First-principles data

an isolated Mn adatom at the B-type step (triangular microfacet) on Cu(111) was studied in transition-state theory on PBEsol with r2SCAN+rVV10's prefactor (remark: the same calculation in r2SCAN+rVV10 missed its lab check on barriers), where its k_edge per path for hopping along the step foot (T = 25 °C) equals 2.1e+08 s⁻¹, its k_edge per path for hopping along the step foot (T = 100 °C) equals 1.3e+09 s⁻¹, its k_edge per path for hopping along the step foot (T = 250 °C) equals 1.1e+10 s⁻¹ and its k_edge per path for hopping along the step foot (T = 400 °C) equals 3.5e+10 s⁻¹.

Within transition-state theory on PBEsol, a single Ru adatom at a B step (with a triangular microfacet), with Ge in every third site of its edge, of Ru(0001) (remark: the same calculation in r2SCAN+rVV10 missed its lab check on barriers; the adatom is metastable, as it's lower once it enters or rearranges the surface; functionals disagree on its spin; the added element's arrangement is assumed) is found to have a k_edge per path for hopping along the step foot (T = 25 °C) of 0.30 s⁻¹, a k_edge per path for hopping along the step foot (T = 100 °C) of 110 s⁻¹, a k_edge per path for hopping along the step foot (T = 250 °C) of 90000 s⁻¹ and a k_edge per path for hopping along the step foot (T = 400 °C) of 3.8e+06 s⁻¹.

one adsorbed Ir atom at an A-type step (square microfacet) of Ir(111) with an alternating Ir–Ti step edge was studied in transition-state theory on PBEsol with r2SCAN+rVV10's prefactor (remark: the same calculation in r2SCAN+rVV10 missed its lab check on barriers; the added element's arrangement is assumed), where its k_edge per path for hopping along the step foot (T = 25 °C) equals 3e-12 s⁻¹, its k_edge per path for hopping along the step foot (T = 100 °C) equals 2.2e-07 s⁻¹, its k_edge per path for hopping along the step foot (T = 250 °C) equals 0.078 s⁻¹ and its k_edge per path for hopping along the step foot (T = 400 °C) equals 92 s⁻¹.

one adsorbed Rh atom at a B-type step (triangular microfacet) of Rh(111) with an alternating Rh–Ag step edge was studied in transition-state theory on RPBE with PBEsol's prefactor (remark: the same calculation in r2SCAN+rVV10 missed its lab check on barriers; the adatom is metastable, as it's lower once it enters or rearranges the surface; the added element's arrangement is assumed), where its k_edge per path for hopping along the step foot (T = 25 °C) equals 4000 s⁻¹, its k_edge per path for hopping along the step foot (T = 100 °C) equals 230000 s⁻¹, its k_edge per path for hopping along the step foot (T = 250 °C) equals 2.3e+07 s⁻¹ and its k_edge per path for hopping along the step foot (T = 400 °C) equals 2.9e+08 s⁻¹.

Within transition-state theory on PBEsol with r2SCAN+rVV10's prefactor, a single Mg adatom at a close-packed step of Mo(110) (remark: the same calculation in r2SCAN+rVV10 missed its lab check on barriers) is found to have a k_edge per path for hopping along the step foot (T = 25 °C) of 2.7e+08 s⁻¹, a k_edge per path for hopping along the step foot (T = 100 °C) of 1.8e+09 s⁻¹, a k_edge per path for hopping along the step foot (T = 250 °C) of 1.5e+10 s⁻¹ and a k_edge per path for hopping along the step foot (T = 400 °C) of 5.1e+10 s⁻¹.